First-principles data

| crystal | symmetry | theory | result |
|---|---|---|---|
| SrRuIrSe₆ | P312 | DFT-HSE06 | lowest optical phonon at the zone centre (negative if imaginary) -53.93 cm⁻¹ |
| YRhC₂ | Amm2 | DFT-r2SCAN | density of states within about 0.2 eV of the Fermi level 0.182 states/eV per atom |